Calculated properties

When interstitial H near the interface of amorphous Al2O3 on β-Ga2O3(-201) (4.0 Å into the β-Ga2O3 from interface 2, bonded to 1 O at charge +1, bonded to 2 Ga at charge -1) is calculated with TASK (remark: one site in one model; shallow levels aren't counted), the stable charge with the Fermi level at the VBM of β-Ga2O3 is 1 e and the stable charge with the Fermi level at the CBM of β-Ga2O3 is -1 e.